DFT results

transition-state theory on r2SCAN+rVV10 run on amorphous SiO2 with 4.1 OH/nm², tetrakis(dimethylamido)titanium adsorbed on a full inhibitor layer of bis(dimethylamino)dimethylsilane (bound by SiMe2(NMe2)2 + H* → SiC4H12N* + C2H7N; 2.1 per nm²), simulation cell cross-section 1.45 nm² (remark: not checked against measurements; one patch of a glass that a learned potential made; the slab has a lower form; with estimated vibrations) finished: decadic logarithm of the molecular desorption rate constant in s⁻¹ at 150 °C = 11.7
transition-state theory on rev-vdW-DF2//r2SCAN+rVV10 run on amorphous Al2O3 with 7.2 OH/nm², tricarbonyl(cycloheptatriene)molybdenum adsorbed on a full inhibitor layer of acetylacetone (enol) (bound by Hacac + OH* → C5H7O2* + H2O; 3.6 per nm²), less one molecule per cell,, simulation cell cross-section 1.11 nm² (remark: not checked against measurements; one patch of a glass that a learned potential made; the slab has a lower form; with estimated vibrations) finished: decadic logarithm of the molecular desorption rate constant in s⁻¹ at 150 °C = 11.9
transition-state theory on r2SCAN+rVV10 run on W(110) (clean surface), HfI4 adsorbed on a full inhibitor layer of bis(dimethylamino)dimethylsilane (bound by SiMe2(NMe2)2 → SiC4H12N* + C2H6N*; 1.3 per nm²), simulation cell cross-section 1.48 nm² (remark: not checked against measurements; it binds more strongly between the inhibitors; with estimated vibrations) finished: decadic logarithm of the molecular desorption rate constant in s⁻¹ at 150 °C = 12.2
transition-state theory on optB88-vdW//r2SCAN+rVV10 run on Ru(0001) (clean surface), tetrakis(dimethylamido)hafnium adsorbed on a full inhibitor layer of isopropanol (bound by iPrOH → C3H7O* + ½ H2; 3.8 per nm²), simulation cell cross-section 1.57 nm² (remark: not checked against measurements; with estimated vibrations) finished: decadic logarithm of the molecular desorption rate constant in s⁻¹ at 150 °C = 11.1, decadic logarithm of the molecular desorption rate constant in s⁻¹ at 250 °C = 12.7
transition-state theory on rev-vdW-DF2//r2SCAN+rVV10 run on Cu(111) (clean surface), HfCl4 adsorbed on a full inhibitor layer of hexanethiol (bound by HexSH → C6H13S* + ½ H2; 6.1 per nm²), less one molecule per cell,, simulation cell cross-section 1.48 nm² (remark: not checked against measurements; with estimated vibrations) finished: decadic logarithm of the molecular desorption rate constant in s⁻¹ at 150 °C = 12.7
transition-state theory on optB88-vdW//r2SCAN+rVV10 run on clean (100) surface of TiN, HfCl4 adsorbed on a full inhibitor layer of butanethiol (bound by BuSH → C4H9S* + ½ H2; 5.6 per nm²), simulation cell cross-section 1.78 nm² (remark: not checked against measurements; the reference layer relaxed to a lower form; with estimated vibrations) finished: decadic logarithm of the molecular desorption rate constant in s⁻¹ at 150 °C = 12.6
transition-state theory on r2SCAN+rVV10 run on H-passivated Si(100)-2×1 with each dimer atom bonded to one H, SiH4 adsorbed, simulation cell cross-section 1.18 nm² (remark: not checked against measurements) finished: decadic logarithm of the molecular desorption rate constant in s⁻¹ at 150 °C = 12.9
transition-state theory on optB88-vdW//r2SCAN+rVV10 run on amorphous HfO2 with 6.7 OH/nm², HfI4 adsorbed on a full inhibitor layer of trimethoxy(propyl)silane (bound by Si(nPr)(OMe)3 + H* → SiC5H13O2* + CH4O; 2.5 per nm²), simulation cell cross-section 1.19 nm² (remark: not checked against measurements; one patch of a glass that a learned potential made; with estimated vibrations) finished: decadic logarithm of the molecular desorption rate constant in s⁻¹ at 150 °C = 10.3, decadic logarithm of the molecular desorption rate constant in s⁻¹ at 250 °C = 11.8, decadic logarithm of the molecular desorption rate constant in s⁻¹ at 350 °C = 12.7
transition-state theory on ωB97M-V//r2SCAN+rVV10 run on amorphous Si3N4 with 4.3 NH2 and 4.3 NH per nm², H2O adsorbed on a full inhibitor layer of pivalic acid (bound by tBuCOOH + NH2* → C5H9O2* + NH3; 3.4 per nm²), 1.16 nm² cell (remark: r2SCAN+rVV10 missed its lab check on layers' densities and losses; one patch of a glass that a learned potential made; the slab has a lower form) finished: decadic logarithm of the molecular desorption rate constant in s⁻¹ at 150 °C = 12.5
transition-state theory on rev-vdW-DF2//r2SCAN+rVV10 run on amorphous Ta2O5 with 4.7 OH per nm², H2 adsorbed on a full inhibitor layer of acetic acid (bound by AcOH + OH* → C2H3O2* + H2O; 3.9 per nm²), 1.27 nm² cell (remark: r2SCAN+rVV10 missed its lab check on layers' densities and losses; one patch of a glass that a learned potential made; the reference surface relaxed to a lower form; the slab has a lower form) finished: decadic logarithm of the molecular desorption rate constant in s⁻¹ at 150 °C = 12.9, decadic logarithm of the molecular desorption rate constant in s⁻¹ at 250 °C = 12.9, decadic logarithm of the molecular desorption rate constant in s⁻¹ at 350 °C = 12.9, decadic logarithm of the molecular desorption rate constant in s⁻¹ at 450 °C = 12.8
transition-state theory on optB88-vdW//r2SCAN+rVV10 run on bare C54 TiSi2(001) surface, tricarbonyl(trimethylenemethane)ruthenium adsorbed on a full inhibitor layer of (dimethylamino)trimethylsilane (bound by SiMe3(NMe2) → SiC3H9* + C2H6N*; 1.3 per nm²), simulation cell cross-section 1.57 nm² (remark: not checked against measurements; the slab has a lower form; with estimated vibrations) finished: decadic logarithm of the molecular desorption rate constant in s⁻¹ at 150 °C = 10.4, decadic logarithm of the molecular desorption rate constant in s⁻¹ at 250 °C = 12.1